{"formula": "LaYMg6", "sg": "P4/mmm", "xc": "GAM", "density of states within about 0.4 eV of the Fermi level [states/eV per atom]": 0.673}
{"formula": "Cu2InSeS2", "sg": "Cc", "xc": "r2SCAN+D3(BJ)-ATM", "density of states within about 0.4 eV of the Fermi level [states/eV per atom]": 0.465}
{"formula": "TaMoSe4", "sg": "Pmma", "xc": "r2SCAN+D3(BJ)", "density of states within about 0.4 eV of the Fermi level [states/eV per atom]": 0.513}
{"formula": "HfZr2TaN4", "sg": "P3m1", "case": "neutral Hf vacancy, 32 atoms per supercell", "xc": "r2SCAN meta-GGA", "density of states within about 0.4 eV of the Fermi level [states/eV per atom]": 0.231}
{"formula": "NbMoSe2Te2", "sg": "P-6m2", "case": "Sb replacing Nb, on 1 of 4 sublattice sites", "xc": "DFT (PBEsol)", "density of states within about 0.4 eV of the Fermi level [states/eV per atom]": 0.441}
{"formula": "L12 Ni3Fe", "sg": "Pm-3m", "case": "Rh replacing Fe, on 1 of 8 sublattice sites", "xc": "r2SCAN meta-GGA", "density of states within about 0.4 eV of the Fermi level [states/eV per atom]": 0.706, "spin polarisation near the Fermi level [%]": -63.80, "net spin moment of the cell [μB]": 40.49, "largest spin moment on one atom [μB]": 3.237}
{"formula": "Sr2Rh5Zn5", "sg": "Pmmm", "case": "neutral Ar interstitial, 24 atoms per supercell", "xc": "DFT (PBEsol)", "density of states within about 0.4 eV of the Fermi level [states/eV per atom]": 0.625}
{"formula": "ZrCl", "case": "neutral Cl-on-Zr antisite defect in a sheet, 36 atoms per supercell", "xc": "r2SCAN+SOC", "density of states within about 0.4 eV of the Fermi level [states/eV per atom]": 0.444}
{"formula": "SrRu2GeAs", "sg": "I4mm", "case": "Fe replacing Ru, on 1 of 10 sublattice sites", "xc": "HISS", "density of states within about 0.4 eV of the Fermi level [states/eV per atom]": 0.316}
{"formula": "In2AlF6", "sg": "C2/m", "case": "O replacing F (2-fold site), dopant: O, 8.33%", "xc": "r2SCAN+SOC", "remark": "doubtful: the average over energy may be far from the value at the Fermi level itself, and can even change the other way", "density of states within about 0.4 eV of the Fermi level [states/eV per atom]": 0.148}
{"formula": "Pt2NiCuAl6", "sg": "P3m1", "case": "Zn replacing Al (next to 3 Cu and 3 Pt), on 1 of 24 sublattice sites", "xc": "r2SCAN meta-GGA", "density of states within about 0.4 eV of the Fermi level [states/eV per atom]": 0.194}
{"formula": "Heusler MnCo2Ge", "case": "Al replacing Mn, dopant: Al, 25%", "xc": "TPSS", "density of states within about 0.4 eV of the Fermi level [states/eV per atom]": 0.321, "spin polarisation near the Fermi level [%]": 75.42, "net spin moment of the cell [μB]": 16.02, "largest spin moment on one atom [μB]": 3.048}